crystal; case; theory; remark; result
amorphous Ga2O3 (a-Ga2O3); "Ga atom (bonded to 5 O; 3.58 Å from the defect) at an O vacancy (charge +2; the missing O was bonded to 3 Ga; nearest metals Ga at 1.9 Å, Ga at 1.9 Å, Ga at 2.0 Å, Ga at 3.1 Å and Ga at 3.2 Å)"; r²SCAN; "such values missed their lab check; a learned potential made the glass"; "C_Q(⁷¹Ga) -17.1 MHz; EFG asymmetry parameter η 0.63"
In-Ga-O in the amorphous phase (In:Ga at. ratio 1:5); "Ga atom (bonded to 5 O; 3.28 Å from the defect) at an O vacancy (charge +2; the missing O was bonded to 1 In and 2 Ga; nearest metals Ga at 1.7 Å, Ga at 2.3 Å, In at 2.5 Å, Ga at 3.0 Å and Ga at 3.2 Å)"; r²SCAN; "such values missed their lab check; a learned potential made the glass"; "C_Q(⁷¹Ga) 15.9 MHz; EFG asymmetry parameter η 0.72"
amorphous Ga-Zn oxide (Ga:Zn = 5:1); "Ga atom (bonded to 5 O; 3.26 Å from the defect) at an O vacancy with one H 2.4 Å away (charge -1; as H on metal; the missing O was bonded to 2 Ga and 1 Zn; the metals nearest to the vacant site are Ga at 1.5 Å, Zn at 1.7 Å, Ga at 2.1 Å, Ga at 2.6 Å and Ga at 2.9 Å)"; HSE06 on r2SCAN geometries; "such values missed their lab check; a learned potential made the glass; metals trap two of the electrons"; C_Q(⁷¹Ga) 19.9 MHz
Ga-Zn-O in the amorphous phase (Ga:Zn at. ratio 2:1); "Ga atom (bonded to 4 O; 3.28 Å from the defect) at interstitial H (charge -1; as H on metal; nearest metals Ga at 1.6 Å, Ga at 3.3 Å, Ga at 3.4 Å, Ga at 3.5 Å and Ga at 3.5 Å)"; LAK on r2SCAN geometries; "such values missed their lab check; a learned potential made the glass; usually not the lowest form at this charge"; C_Q(⁷¹Ga) 19.3 MHz
In-Ga-O in the amorphous phase (In:Ga at. ratio 1:2); "Ga atom (bonded to 5 O; 3.30 Å from the defect) at an O vacancy with one H 3.6 Å away (charge -1; as H on metal; the missing O was bonded to 1 In and 2 Ga; the metals nearest to the vacant site are In at 1.5 Å, Ga at 1.7 Å, In at 2.5 Å, Ga at 3.0 Å and Ga at 3.3 Å)"; HSE06 on r2SCAN geometries; "such values missed their lab check; a learned potential made the glass; metals trap two of the electrons, and in HSE06 such forms are almost never as stable as charge +1"; C_Q(⁷¹Ga) 9.4 MHz
amorphous indium gallium zinc oxide with an atomic ratio of In:Ga:Zn = 1:4:1; "Ga atom (bonded to 4 O; 3.77 Å from the defect) at an O vacancy holding one H (charge -1; as H on metal; the missing O was bonded to 2 Ga and 1 Zn; nearest metals Zn at 1.6 Å, Ga at 1.7 Å, Ga at 1.9 Å, Ga at 3.2 Å and Ga at 3.2 Å)"; r²SCAN; "such values missed their lab check; a learned potential made the glass; metals trap two of the electrons, and in HSE06 such forms are almost never as stable as charge +1"; "C_Q(⁷¹Ga) 19.1 MHz; EFG asymmetry parameter η 0.41"